Simulation summary

When 2H-WSe2 (uniaxial strain ∥ [1-100]: +1.6%) is calculated with vdW-DF-cx, the energy relative to the unstrained cell is 2.906 meV/atom and the uniaxial stress, positive in tension is 2.906 GPa.
When rock-salt CsCl (Fm-3m) is calculated with PBEsol, the mean electronic relative permittivity is 2.504, the long-wavelength refractive index (mean over directions) is 1.583 and the birefringence (extraordinary less ordinary index) is 0.000. Measurements on CsCl (Fm-3m) find a refractive index of 1.534 (B1, at 589 nm, high-temperature form). Measurements on CsCl (CsCl type, Pm-3m) find an electronic permittivity of 2.6 (infrared reflectivity oscillator fit).